Q: What does LAK on r2SCAN geometries give for a Ga atom (bonded to 4 O; 3.88 Å from the defect) (the lower in coupling of 2 such) at an O vacancy holding two H (charge +2; as one H on metal and a hydroxyl; the missing O was bonded to 3 Ga; nearest metals Ga at 2.0 Å, Ga at 2.1 Å, Ga at 2.3 Å, Ga at 2.8 Å and Ga at 3.1 Å) in amorphous indium-gallium oxide (1:2 In:Ga) (remark: such values missed their lab check; a learned potential made the glass)?
A: The quadrupole interaction constant C_Q of the ⁷¹Ga nucleus is -9.8 MHz.

Task: estimate the HSE06 on r2SCAN geometries result for an O atom (bonded to 3 Ga; 2.86 Å from the defect) at interstitial H (charge -1; as H on metal; nearest metals Ga at 1.5 Å, Zn at 2.2 Å, Ga at 2.7 Å, Ga at 3.0 Å and Ga at 3.3 Å) in amorphous gallium-zinc oxide (5:1 Ga:Zn) (remark: such values missed their lab check; a learned potential made the glass; usually not the lowest form at this charge; includes a lasting rearrangement of the glass).
Answer: electric quadrupole coupling constant C_Q of the O-17 nucleus 6.68 MHz